First-principles data

r²SCAN on HSE06 geometries predicts that Cr_Al in 2H-AlN (charge +1, spin 1, about C3v symmetry, nucleus: Al with 4 N at 1.88 to 1.93 Å, 3.13 Å from the atom with the most spin, mean of 6 alike) (remark: the isotropic part lacks core polarization) has an isotropic ²⁷Al HFCC of 8.34 MHz and a ²⁷Al anisotropic hyperfine constant b (A∥ = a + 2b) of 0.96 MHz.
r²SCAN on HSE06 geometries predicts that Rh_i in sapphire (Al2O3) (charge +1, spin 1, about S6 symmetry, nucleus: Al with 6 O at 1.83 to 2.06 Å, 2.84 Å from the atom with the most spin, mean of 6 alike) (remark: the isotropic part lacks core polarization) has an isotropic ²⁷Al HFCC of -1.65 MHz and a ²⁷Al anisotropic hyperfine constant b (A∥ = a + 2b) of 0.67 MHz.